Q: What does DFT-PBEsol give for the (100) surface of U2Ni2In [P4/mbm] (11.2 Å film) (remark: doubtful)?
A: The E_surf is 1.75 J/m².

Task: estimate the DFT-PBEsol result for CrPdO4 [I41md].
Answer: cell volume per atom 9.9 Å3/atom

Task: estimate the DFT-r2SCAN result for AlGa7P4As4 [R3m].
Answer: calculated maximum gap around the Fermi energy 1.534 eV and calculated energy gap between occupied and unoccupied states 1.534 eV

Q: What does DFT-r2SCAN give for Rb_i^0 in AlRbCs2Cl6 [Fm-3m] (30 atoms per supercell)?
A: The calculated maximum gap around the Fermi energy is 4.013 eV and the calculated energy gap between occupied and unoccupied states is 0.716 eV.

Task: estimate the PET-OMat-S (machine-learned potential) result for the (10-10) face of Al3ZnMg3Ge2 [P-62m] (11.7 Å slab).
Answer: E_surf 0.70 J/m²

Q: What does DFT-r2SCAN give for the (100) face of BiUTe [P4/nmm] (6.5 Å slab)?
A: The work function Φ is 4.26 eV.

Task: estimate the HSEsol+SOC result for the (11-20) face of Hg3S2Se [P3m1] (8.4 Å slab) (remark: doubtful: the cells may differ in a second way, such as a distortion that only some of them made, so their differences needn't come from the stated change).
Answer: IP 6.01 eV

Q: What does DFT-r2SCAN give for Al_Ge (site 1 of 2) in Hf3Ge3N8 [C2] (substituted fraction x = 1/6)?
A: The total magnetization of the cell is 1 μ_B and the maximum site-projected spin moment is 0.168 μ_B.

Task: estimate the DFT (LDA) result for the (100) face of Zn2IrMg [I4/mmm] (3.8 Å slab) (remark: doubtful).
Answer: average DOS within approximately ±0.2 eV of the Fermi level 0.539 states/eV per atom

Task: estimate the DFT-HSE06 result for v_Cu^0 (site 1 of 2) in Cu6Pd6Y [C2/m] (26 atoms per supercell).
Answer: average DOS within approximately ±0.4 eV of the Fermi level 0.225 states/eV per atom

Task: estimate the DFT-r2SCAN result for Sn4SeS4 [I4/m].
Answer: D_calc 4.980 g/cm³, mean nearest-neighbour distance 2.690 Å, unit-cell parameter a 9.016 Å, unit-cell parameter c 5.595 Å, S–neighbour distance averaged over the 4 closest atoms 2.779 Å and Se–neighbour distance averaged over the 4 closest atoms 2.827 Å

Task: estimate the DFT (LDA) result for the (010) face of Zr2S3 [C2/m] (5.4 Å slab).
Answer: average DOS within approximately ±0.2 eV of the Fermi level 0.614 states/eV per atom

Task: estimate the HSEsol result for TaZr3N [Pm-3m].
Answer: cell volume per atom 17.6 Å3/atom

Q: What does DFT-PBEsol give for the (010) face of K2CsBr3 [Immm] (3.4 Å slab)?
A: The calculated minimum direct band gap is 4.312 eV.

Task: estimate the TPSS result for the (010) surface of MgCdS2 [Pna21] (8.1 Å film).
Answer: IP 6.38 eV

Q: What does DFT-r2SCAN give for the (100) surface of SrPdAgAs2 [P4/nmm] (4.4 Å film)?
A: The average DOS within approximately ±0.2 eV of the Fermi level is 0.423 states/eV per atom.